Computed values

Ta6Cr3Fe3C2 (Imm2) by PBE => magnetization M 0.25 μ_B/atom
Hf3NbO8 (hafnium niobium oxide) (Pm-3m, cubic), under biaxial strain of -1.5% in the (001) plane by PBEsol => calculated band-gap energy 0.00 eV
Cu2FeTiSe4 (copper iron titanium selenide) (I-42m, tetragonal) by SevenNet-l3i5 (machine-learned potential) => bulk modulus 49 GPa
SrCaNb2O6 (Fm-3m) by PBEsol => lowest ω_opt(Γ) (< 0 if imaginary) -153.2 cm^-1